DFT results

Task: estimate the WC result for the Pd5 Sn1 (110) surface [Cmme, orthorhombic] (film thickness 6.8 Å).
Answer: electronic DOS in a window of about ±0.2 eV centered on the Fermi energy 0.979 states/eV per atom

Q: What does r²SCAN+rVV10 give for the (100) surface of Rb2PdH4 [I4/mmm] (12.0 Å film)?
A: The electron affinity χ is 1.85 eV.

Q: What does HSE06 hybrid DFT give for a (111) film of PdIn2 (about 7 Å thick)?
A: The computed energy band gap is 0.00 eV.

Task: estimate the HSE06 hybrid DFT result for a Mg atom occupying a Li lattice site (MgLi) (site 1 of 2) in As2 Cs1 Li4 Rb1 [Pmm2, orthorhombic] (1/16 substitution).
Answer: computed largest energy gap near the Fermi level 1.035 eV and computed energy gap between occupied and unoccupied states 0.000 eV

Q: What does HISS give for the (010) surface of RbCl2F [Cm] (11.5 Å film)?
A: The computed energy band gap is 5.17 eV.

Q: What does DFT (PBEsol) give for Hg3 Mg2 Sb1 Te6 Zn2 [P1, triclinic] (long dopant–dopant distance) (remark: doubtful: the cells may differ in a second way, such as a distortion that only some of them made, so their differences needn't come from the stated change)?
A: The pair binding energy (negative = bound) is 0.304 eV.

Q: What does HSE06 hybrid DFT give for the B2 Cr1 W1 (110) surface [I4_1md, tetragonal] (film thickness 6.4 Å)?
A: The WF is 4.86 eV.

Task: estimate the r²SCAN+rVV10 result for the L10 NiFe (110) surface (film thickness 3.5 Å) (remark: doubtful: it includes the strain energy of another functional's geometry).
Answer: specific surface energy 2.75 J m⁻²

Task: estimate the r2SCAN meta-GGA result for a thin film exposing the (010) face of Al2 Mg2 Zn3 (about 10 Å thick, orientation given in the ordered crystal's axes, with silver in place of the outermost magnesium) (remark: doubtful).
Answer: electronic DOS in a window of about ±0.2 eV centered on the Fermi energy 0.403 states/eV per atom

Task: estimate the r²SCAN+rVV10 result for an Ir atom occupying a Co lattice site (IrCo) in hexagonal MnCoGe (1/12 substitution).
Answer: substitution energy -0.20 eV

Q: What does r2SCAN meta-GGA give for Co1 Fe1 Ni3 [R3m, rhombohedral]?
A: The elastic tensor component C13 is 108.3 GPa, the elastic tensor component C33 is 406.3 GPa, the elastic tensor component C44 is 68.22 GPa, the largest atomic spin magnetic moment is 2.891 Bohr magnetons, the Poisson's ratio (Voigt–Reuss–Hill average) is 0.312 and the polycrystalline longitudinal elastic wave velocity vl is 6.064 km s⁻¹.

Q: What does r²SCAN+SOC give for a Hf atom occupying a Sc lattice site (HfSc) in Ge1 Rh1 Sc1 [Pnma, orthorhombic] (1/8 substitution)?
A: The substitution energy is 0.42 eV.